InGa2Al2As5 [#160] | PET-MAD-S 1.6 (machine-learned potential) | elastic modulus C44 32.16 GPa | ν_VRH 0.258 | empirical-model Hv 5.518 GPa | polycrystalline longitudinal elastic wave velocity vl 4.866 km s⁻¹ | aggregate shear-wave velocity VS 2.778 km s⁻¹ | Debye temperature derived from elastic moduli 318.9 K
MoSe2, two-dimensional crystal, +1.2% uniaxial strain in its plane, at right angles to a shortest lattice vector | DFT-PBEsol | calculated minimum direct energy gap 1.535 eV